{"formula": "Th3YP8", "sg": "Pm", "case": "substitutional Se on the P site (Se_P) (site 7 of 8), 1 in 16", "xc": "r²SCAN", "mean density of states in a window of roughly ±0.4 eV centred on E_F [states/eV per atom]": 0.233}
{"formula": "romarchite (tin monoxide)", "xc": "vdW-DF-C09", "mean density of states in a window of roughly ±0.2 eV centred on E_F [states/eV per atom]": 0.033}
{"formula": "SnCdSi2O7", "sg": "C2", "xc": "MACE-MPA-0 (machine-learned potential)", "VRH shear modulus G [GPa]": 60.36, "Young's modulus (Voigt–Reuss–Hill average) [GPa]": 159.1, "frequency of the highest optical mode at Γ in the computed cell [cm^-1]": 1027, "ν_VRH": 0.318, "longitudinal wave velocity of the polycrystalline aggregate [km/s]": 6.816, "transverse sound velocity v_t of the polycrystalline aggregate [km/s]": 3.519}
{"formula": "Mo3Ti3C2P4", "sg": "P-3m1", "case": "neutral P antisite on the C site (P_C), 48-atom cell", "xc": "r²SCAN", "mean density of states in a window of roughly ±0.4 eV centred on E_F [states/eV per atom]": 0.413}
{"formula": "Al2Hf3ZrN2", "sg": "P3m1", "case": "substitutional Ga on the Al site (Ga_Al) (next to 6 Al and 6 Hf), 12.5% Ga", "xc": "PBE", "mean density of states in a window of roughly ±0.4 eV centred on E_F [states/eV per atom]": 0.338}
{"formula": "AlIn3Se4", "case": "sheet", "xc": "PBEsol", "valence band maximum below the vacuum level [eV]": 5.43}
{"formula": "HfSiO4 (hafnium silicate)", "sg": "Fmmm", "xc": "PBEsol", "remark": "doubtful", "hole effective mass (harmonic mean over directions) [mₑ]": 1.773}
{"formula": "SnInAgCu(11-20)", "sg": "P3m1", "case": "8.5 Å film", "xc": "MACE-MPA-0 (machine-learned potential)", "specific surface energy [J/m²]": 0.40}
{"formula": "BiSb3Te6", "sg": "Cm", "xc": "r2SCAN+rVV10", "remark": "doubtful: it includes the strain energy of another functional's geometry", "formation enthalpy [eV atom⁻¹]": -0.10}
{"formula": "Ti3ZrO8(010)", "sg": "Cmmm", "case": "10.0 Å film", "xc": "PBE0", "computed band-gap energy [eV]": 3.76}
{"formula": "ZnMgSe2(10-10)", "sg": "P6_3mc", "case": "3.6 Å film", "xc": "PBE", "CBM depth below vacuum [eV]": 3.52}
{"formula": "B20 cobalt monosilicide", "sg": "P2_13", "case": "neutral Si antisite on the Co site (Si_Co), 32-atom cell, Si-rich", "xc": "PBEsol", "E_form [eV]": 2.20}
{"formula": "InGa3As4", "sg": "Cm", "case": "(010) surface, 6.1 Å film", "xc": "PBEsol", "valence band maximum below the vacuum level [eV]": 5.30}
{"formula": "NiCoRu(11-20)", "sg": "P3m1", "case": "6.5 Å film", "xc": "PBEsol", "remark": "doubtful: it includes the strain energy of another functional's geometry", "specific surface energy [J/m²]": 2.73}
{"formula": "In3AlO6", "sg": "R3", "xc": "LDA", "remark": "doubtful", "hole effective mass (harmonic mean over directions) [mₑ]": 2.374}
{"formula": "ε-tantalum nitride", "sg": "P-62m", "case": "substitutional O on the N site (O_N), 1 in 18", "xc": "MACE-MPA-0 (machine-learned potential)", "substitution energy E_sub [eV]": -1.16}